Computed values

* VGa2Al8 (space group P-1, triclinic): DFT-LDA density of states N(E) averaged over approximately EF ± 0.4 eV 0.433 states/eV per atom